First-principles data

ScAgTe2 (R3m) by mBEEF -> atomic volume 29 Å³ per atom
trigonal RbCdYF6 (#149) by AM05 (remark: doubtful: it includes the strain energy of another functional's geometry) -> heat of formation -3.1 eV/atom
cubic Ir6Al2B (#225) by hybrid DFT (HSE06) (remark: doubtful: it includes the strain energy of another functional's geometry) -> heat of formation -0.5 eV/atom
cubic BaZn (#221) by PBEsol+SOC -> density of electronic states g(E) within roughly 0.2 eV on either side of the Fermi level 0.745 states/eV per atom, Fermi-surface average of v_F 6.230 10⁵ m/s
trigonal ZrSn2S3Se3 (#156) by vdW-DF (remark: doubtful: the gap is so narrow that the bands may be inverted) -> conduction-band effective mass 0.50 m₀
trigonal ScAlN2 (#164) by DFT (r2SCAN) -> computed lowest direct band-gap energy E_dir 1.749 eV
triclinic InAu2AsS4 (#1), 2 GPa by DFT-PBEsol (remark: doubtful) -> static dielectric constant ε_0 19
tetragonal TiZnIn2 (#123), constrained to the ScZnIn2 lattice by hybrid DFT (HSE06) -> density of electronic states g(E) within roughly 0.2 eV on either side of the Fermi level 0.306 states/eV per atom